Simulation summary

rhombohedral Ba2PCl(11-20) surface in R-3m, 6.8 Å thick film by GGA-PBEsol (remark: doubtful: it includes the strain energy of another functional's geometry) => surface energy 0.68 J/m2
Ta2NbC3 in Immm, (001) surface, 14.1 Å film by GGA-PBE (remark: doubtful: it includes the strain energy of another functional's geometry) => surface energy 3.49 J/m2